| crystal | system | theory | remark | additional s electron count in the atom's sphere compared with its defect-free value |
|---|---|---|---|---|
| underdense amorphous InGaZnO₄ of density 4.75 g/cm³ | In atom (with a share of the trapped electrons; neighbours O at 2.15, 2.25, 2.50 and 2.52 Å; nearest metal Zn at 2.70 Å; 2.47 Å from the defect) at an O vacancy holding one H (charge -1; as H on metal; the missing O was bonded to 1 In, 1 Ga and 1 Zn; nearest metals Zn at 1.6 Å, Ga at 2.0 Å, In at 2.5 Å, Ga at 3.2 Å and Zn at 3.7 Å) | r2SCAN | a learned potential made the glass; metals trap two of the electrons, and in HSE06 such forms are almost never as stable as charge +1 | 0.21 |